| Formula | Space group | System | Theory | Remark | Result |
|---|---|---|---|---|---|
| InCsBr3 | P-1, No. 2 | (001) face, 8.7 Å slab | r²SCAN | - | surface formation energy 0.09 J/m^2 |
| GaTi2C | R-3m, No. 166 | neutral carbon antisite on the gallium site, 64 atoms per supercell | r2SCAN+SOC | - | DOS within ~0.4 eV of EF 0.382 states/eV per atom |
| BaZnSe2 | Pnma | (001) surface, 7.6 Å film | HSE06 | - | mean NN distance 2.569 angstrom; film thickness (nucleus to nucleus) 6.356 angstrom; closest atom–atom distance 2.345 angstrom |
| Co6Ru3InMg2C3 | C2/m, No. 12 | - | PBEsol | - | net spin moment 0.29 μB per atom |
| TaNb3Ti2C6 | C2/m | (110) surface, 8.9 Å film | PBEsol | - | electron work function 3.69 eV |
| GaInYN3 | - | (100)-oriented film, film thickness ~11 Å, plane indexed on the ordered lattice, Sb replacing the outermost N atoms | PBEsol | - | valence band maximum below the vacuum level 4.19 eV |
| MoW3S4Te4 | - | substitutional iodine on the sulfur site (site 2 of 2) in a sheet, 1/12 substitution | HSE06 | doubtful | valence band maximum below the vacuum level 4.22 eV |
| TaSe2 | Cm, No. 8 | substitutional iodine on the selenium site (site 1 of 2), 1/24 substitution | HSE06+D3(BJ) | doubtful: the cell isn't fully relaxed | DOS within ~0.4 eV of EF 0.371 states/eV per atom |
| CaNaClBr2 | Cmcm, No. 63 | (100) face, 8.2 Å slab | WC | - | CBM depth below vacuum 2.65 eV |
| Ga2ZnCuLa | I-4m2, No. 119 | - | BEEF-vdW | - | DOS within ~0.2 eV of EF 0.418 states/eV per atom |
| TiZrS4 | P-1, No. 2 | - | rVV10 | - | average volume per atom 21.4 Å^3/atom |
| Pb3ZnSTe3 | Amm2 | - | LDA | - | electron band mass 0.16 m_e |
| Sc2Ba2Sb2P | I4/mmm, No. 139 | (100) face, 12.3 Å slab | HSE06 | - | theoretical VBM–CBM gap 0.00 eV |
| Ga4InAs5 | Cm, No. 8 | (010) face, 6.1 Å slab | BEEF-vdW | - | CBM depth below vacuum 4.80 eV |
| Ni3Ca2O8 | C2/m, No. 12 | (110) face, 15.0 Å slab | BEEF-vdW | - | theoretical minimum direct band gap 0.307 eV |
| Ga3ZnCo4 | R-3m, No. 166 | (11-20) face, 4.0 Å slab | MACE-MPA-0 (machine-learned potential) | - | surface formation energy 1.56 J/m^2 |
| Au3Mg4As | R-3m, No. 166 | - | r2SCAN-L | doubtful: it includes the strain energy of another functional's geometry | E_f -0.47 eV per atom |
| L12 Pt3Mn | Pm-3m, No. 221 | substitutional silicon on the manganese site, 1/8 substitution | PBEsol+DMFT | - | largest long-lived d-shell local moment in the paramagnetic state 3.976 Bohr magnetons; maximum short-time (τ = 0) d-shell moment 4.079 Bohr magnetons |
| Rb2NaHoF6 | Fm-3m | - | PBEsol | - | maximum atom-resolved spin moment 3.856 Bohr magnetons |
| Ru4NbY3 | P4/mmm, No. 123 | - | PET-OMat-S (machine-learned potential) | - | G_VRH 55.55 GPa; VRH Young's modulus 145.9 GPa; elastic tensor component C11 256.3 GPa; elastic tensor component C12 76.09 GPa; elastic tensor component C13 72.47 GPa; elastic tensor component C33 222.7 GPa |
| Pb5SSe3Te | I4mm, No. 107 | (100) face, 8.7 Å slab | r²SCAN | - | CBM depth below vacuum 3.50 eV |
| PdPt2V | P4/mmm, No. 123 | neutral nitrogen interstitial, 32-atom supercell, referenced to the pure elements | HSE06 | doubtful: it includes the strain energy of another functional's geometry | defect formation energy 2.69 eV |
| Co2Fe7 | P-3m1, No. 164 | (10-10) face, 6.9 Å slab | MEAM (force field) | doubtful | surface formation energy 2.47 J/m^2 |
| rhombohedral perovskite AlLaO3 | - | substitutional niobium on the aluminum site, 1/8 substitution | r2SCAN+D3(BJ) | - | total spin moment ms of the cell 2 Bohr magnetons; maximum atom-resolved spin moment 0.920 Bohr magnetons |
| CrCu2S4 | P-42m, No. 111 | 2D form, 3L | HISS | - | theoretical minimum direct band gap 1.641 eV |
| paramontroseite VO2 | - | substitutional platinum on the vanadium site, 1/8 substitution | HSE06 | - | DOS within ~0.4 eV of EF 0.003 states/eV per atom; total spin moment ms of the cell 7 Bohr magnetons; maximum atom-resolved spin moment 0.902 Bohr magnetons |
| Ti2NAs | R3m, No. 160 | (11-20) face, 6.3 Å slab | HSE06 | - | DOS within ~0.2 eV of EF 0.356 states/eV per atom |
| Fe5WSi4 | P4/mmm | - | PBEsol | - | DOS within ~0.2 eV of EF 0.320 states/eV per atom; G_VRH 148.2 GPa; VRH Young's modulus 376.9 GPa; elastic tensor component C11 518.4 GPa; elastic tensor component C12 137.3 GPa; elastic tensor component C13 172.9 GPa |
| AlSc3O | Pm-3m, No. 221 | - | HSE06 | - | DOS within ~0.4 eV of EF 0.553 states/eV per atom |
| Zn2Ca2Sr | P4/mbm, No. 127 | substitutional cadmium on the calcium site, doped with 12.5% cadmium | r²SCAN | - | a-axis lattice constant 8.001 angstrom; lattice constant c 4.716 angstrom; mean distance between the dopant and its 11 nearest neighbours 3.359 angstrom; change in average atomic volume -1.539 % |
| Cd5HgSe4Te2 | Cm | As substituting for Te (next to 3 Cd and 1 Hg), 1 in 6 | HSE06 | - | ΔE_sub 1.74 eV |
| W2Ta3TiN6 | P3m1, No. 156 | substitutional phosphorus on the nitrogen site (site 4 of 6), doped with 5.56% phosphorus | r2SCAN+SOC | - | DOS within ~0.4 eV of EF 0.300 states/eV per atom; total spin moment ms of the cell 1.717 Bohr magnetons; maximum atom-resolved spin moment 0.407 Bohr magnetons; maximum absolute m_orb over all atomic sites 0.013 Bohr magnetons |